Calculations on Sc6Zn5Si in Cmmm with MS-PBEl yield a density of electronic states g(E) within roughly 0.4 eV on either side of the Fermi level of 0.655 states/eV per atom. With DFT (PBEsol), we obtain for Hf4S3Se4Te in P3m1 a density of electronic states g(E) within roughly 0.4 eV on either side of the Fermi level of 0.206 states/eV per atom. Calculations on a neutral Ga vacancy in Ti5InGa2 in I4/mcm (32-atom cell) with AM05 yield a density of electronic states g(E) within roughly 0.4 eV on either side of the Fermi level of 1.227 states/eV per atom. With DFT (r2SCAN), we obtain for Cl substituting for O (site 11 of 12) in Fe9Al15O32 in C2/m (1 in 32) (remark: not the ground state) a density of electronic states g(E) within roughly 0.4 eV on either side of the Fermi level of 0.165 states/eV per atom, a spin polarization near the Fermi level of -100 %, a net magnetic moment of the simulation cell (spin only) of 36 μB and a highest spin moment of any atom of 3.615 μB. With TPSS, we obtain for Zn₈Cu₃Sr₃ in Immm, no. 71 a density of electronic states g(E) within roughly 0.4 eV on either side of the Fermi level of 0.456 states/eV per atom. Calculations on substitutional Ir on the Pt site (IrPt) in C15 Pt₂Yb (sublattice concentration 1/16) with DFT (r2SCAN) (remark: doubtful) yield a density of electronic states g(E) within roughly 0.4 eV on either side of the Fermi level of 4.239 states/eV per atom. Calculations on substitutional Bi on the Sb site (BiSb) in Pd₂SbTe₃ in P3̄, no. 147 (sublattice concentration 1/6) with BLYP yield a density of electronic states g(E) within roughly 0.4 eV on either side of the Fermi level of 0.483 states/eV per atom. With BEEF-vdW, we obtain for substitutional Ni on the Pd site (NiPd) (site 3 of 3) in Pd₃HfTe₇Se in P3m1, no. 156 (sublattice concentration 1/9) a density of electronic states g(E) within roughly 0.4 eV on either side of the Fermi level of 0.455 states/eV per atom. With HSE06+D3(BJ), we obtain for neutral interstitial S (Sᵢ) in Mo₃ZrS₅Te₃ in P3m1, no. 156 (calculated in a cell of 36 atoms) a density of electronic states g(E) within roughly 0.4 eV on either side of the Fermi level of 0.152 states/eV per atom, a spin polarization near the Fermi level of 7.68 % and a highest spin moment of any atom of 0.310 μB. With vdW-DF2, we obtain for substitutional Pd on the Au site (PdAu) in Au₂LaGe₂ in I4/mmm, no. 139 (sublattice concentration 1/10) a density of electronic states g(E) within roughly 0.4 eV on either side of the Fermi level of 0.337 states/eV per atom. With DFT (PBEsol), we obtain for Hf3Zr3GaSb2 in P-62m a density of electronic states g(E) within roughly 0.4 eV on either side of the Fermi level of 0.419 states/eV per atom, a G_H of 66.58 GPa, a polycrystalline Young's modulus (Hill) of 170.0 GPa, an elastic constant C11 of 223.1 GPa, an elastic constant C12 of 88.82 GPa and an elastic constant C13 of 89.66 GPa. Calculations on a neutral S-on-Ti antisite defect (STi) in Cu₃TiS₄ in I4̄2m, no. 121 (calculated in a cell of 32 atoms) with DFT (r2SCAN) yield a density of electronic states g(E) within roughly 0.4 eV on either side of the Fermi level of 0.624 states/eV per atom. With DFT (r2SCAN), we obtain for substitutional Br on the Te site (BrTe) in OsSc₆Te₂ in P6̄2m, no. 189 (sublattice concentration 1/6) a density of electronic states g(E) within roughly 0.4 eV on either side of the Fermi level of 0.872 states/eV per atom. With DFT-LDA, we obtain for GaFe₄W₃ in Pmmm, no. 47 (remark: doubtful: the run may have ended in a false, metastable or unconverged electronic or spin state) a density of electronic states g(E) within roughly 0.4 eV on either side of the Fermi level of 1.670 states/eV per atom and a highest spin moment of any atom of 0.000 μB. With r²SCAN+SOC, we obtain for ScTe₂ in C2/m, no. 12 a density of electronic states g(E) within roughly 0.4 eV on either side of the Fermi level of 0.317 states/eV per atom. With DFT (PBEsol), we obtain for substitutional Ti on the Mo site (Ti_Mo) in RuMoVTa in P4mm, no. 99 (sublattice concentration 1/8) a density of electronic states g(E) within roughly 0.4 eV on either side of the Fermi level of 0.662 states/eV per atom. Calculations on Ni₂Rh₅ in I4/mmm, no. 139 with optPBE-vdW yield a density of electronic states g(E) within roughly 0.4 eV on either side of the Fermi level of 1.581 states/eV per atom, a spin polarization near the Fermi level of -5.36 % and a highest spin moment of any atom of 0.245 μB. Calculations on substitutional Zn on the In site (ZnIn) in ordered PdIn₀.₇₅Al₀.₂₅ in R3, no. 146 (sublattice concentration 1/12) with HISS yield a density of electronic states g(E) within roughly 0.4 eV on either side of the Fermi level of 0.278 states/eV per atom. Calculations on Cr₃V₂ in I4/mmm, no. 139 with HISS yield a density of electronic states g(E) within roughly 0.4 eV on either side of the Fermi level of 0.531 states/eV per atom. With DFT-LDA, we obtain for N substituting for O (site 1 of 2) in Ti2O3 in Immm (1 in 27) a density of electronic states g(E) within roughly 0.4 eV on either side of the Fermi level of 0.509 states/eV per atom. Calculations on Al substituting for Si (site 3 of 10) in Si5C in Cm (1 in 30) with N12 yield a density of electronic states g(E) within roughly 0.4 eV on either side of the Fermi level of 0.083 states/eV per atom. Calculations on substitutional Sb on the Ge site (SbGe) in Cd₂SrGe₂ in I4/mmm, no. 139 (sublattice concentration 1/10) with DFT-LDA yield a density of electronic states g(E) within roughly 0.4 eV on either side of the Fermi level of 0.366 states/eV per atom. Calculations on a neutral O vacancy defect (VO) (next to 1 Ir) in Ir₂CaBa₃O₉ in P3̄m1, no. 164 (calculated in a cell of 30 atoms) with DFT (r2SCAN) yield a density of electronic states g(E) within roughly 0.4 eV on either side of the Fermi level of 0.286 states/eV per atom, a spin polarization near the Fermi level of -60.12 %, a net magnetic moment of the simulation cell (spin only) of 8 μB and a highest spin moment of any atom of 1.119 μB. Calculations on a neutral La vacancy defect (VLa) in Al₃Cu₂La in P6/mmm, no. 191 (calculated in a cell of 72 atoms) with DFT (PBEsol) yield a density of electronic states g(E) within roughly 0.4 eV on either side of the Fermi level of 0.335 states/eV per atom. With hybrid DFT (HSE06), we obtain for Ga₂Pd₄HfSc in P6̄m2, no. 187 a density of electronic states g(E) within roughly 0.4 eV on either side of the Fermi level of 0.448 states/eV per atom. Calculations on a neutral Mg-on-Ba antisite defect (MgBa) in Al₃Ga₄MgBa₂ in P4̄m2, no. 115 (calculated in a cell of 30 atoms) with SOGGA yield a density of electronic states g(E) within roughly 0.4 eV on either side of the Fermi level of 0.343 states/eV per atom. With DFT-LDA, we obtain for a neutral Ni-on-Ir antisite defect (NiIr) in Ni₄IrNb in F4̄3m, no. 216 (calculated in a cell of 24 atoms) a density of electronic states g(E) within roughly 0.4 eV on either side of the Fermi level of 1.117 states/eV per atom. Calculations on cubic perovskite BaMoO3 in Pm-3m with r²SCAN+SOC yield a density of electronic states g(E) within roughly 0.4 eV on either side of the Fermi level of 0.408 states/eV per atom. Calculations on Zr6NbRh5 in C2/m with AM05 yield a density of electronic states g(E) within roughly 0.4 eV on either side of the Fermi level of 0.780 states/eV per atom. With HISS, we obtain for substitutional Bi on the Te site (BiTe) (next to 3 Pb and 3 Sn) in HgSn₂Pb₃Te₆ in P1̄, no. 2 (sublattice concentration 1/18) a density of electronic states g(E) within roughly 0.4 eV on either side of the Fermi level of 0.215 states/eV per atom. With hybrid DFT (HSE06), we obtain for GaTa₆Sb in Pm3̄, no. 200 a density of electronic states g(E) within roughly 0.4 eV on either side of the Fermi level of 0.801 states/eV per atom. Calculations on a neutral Pt-on-Ga antisite defect (PtGa) in GaPt₂Fe in I4/mmm, no. 139 (calculated in a cell of 32 atoms) with DFT (PBEsol) yield a density of electronic states g(E) within roughly 0.4 eV on either side of the Fermi level of 0.789 states/eV per atom, a spin polarization near the Fermi level of -64.40 %, a net magnetic moment of the simulation cell (spin only) of 27.12 μB and a highest spin moment of any atom of 3.057 μB.